First-principles data

scalar-relativistic PBE0 predicts that an isolated pair of neutral Ne and Sb atoms (lowest electronic state found, relative to the separate atoms) (remark: not checked against measurements) has an interaction potential at an internuclear distance of 1.1 Å of 56.21 eV, an interaction potential at an internuclear distance of 1.2 Å of 35.64 eV, an interaction potential at an internuclear distance of 1.3 Å of 23.02 eV, an interaction potential at an internuclear distance of 1.4 Å of 15.21 eV, an interaction potential at an internuclear distance of 1.5 Å of 10.33 eV and an interaction potential at an internuclear distance of 1.6 Å of 7.245 eV. scalar-relativistic LDA gives the beryllium–cesium neutral-atom pair in isolation (state: lowest found, energy reference: free atoms) (remark: not checked against measurements) an interaction potential at an internuclear distance of 0.9 Å of 84.86 eV, an interaction potential at an internuclear distance of 1 Å of 59.32 eV, an interaction potential at an internuclear distance of 1.1 Å of 41.64 eV, an interaction potential at an internuclear distance of 1.2 Å of 29.12 eV, an interaction potential at an internuclear distance of 1.3 Å of 20.32 eV and an interaction potential at an internuclear distance of 1.4 Å of 14.23 eV. scalar-relativistic PBE0 predicts that the potassium–calcium neutral-atom pair in isolation (state: lowest found, energy reference: free atoms) (remark: not checked against measurements) has an interaction potential at an internuclear distance of 1.1 Å of 68.08 eV, an interaction potential at an internuclear distance of 1.2 Å of 48.59 eV, an interaction potential at an internuclear distance of 1.3 Å of 35.07 eV, an interaction potential at an internuclear distance of 1.4 Å of 25.52 eV, an interaction potential at an internuclear distance of 1.5 Å of 18.68 eV and an interaction potential at an internuclear distance of 1.6 Å of 13.77 eV. scalar-relativistic ωB97M-V predicts that the scandium–copper neutral-atom pair in isolation (state: lowest found, energy reference: free atoms) (remark: not checked against measurements) has an interaction potential at an internuclear distance of 1.8 Å of 1.461 eV, an interaction potential at an internuclear distance of 2 Å of -0.078 eV and an interaction potential at an internuclear distance of 2.2 Å of -0.879 eV.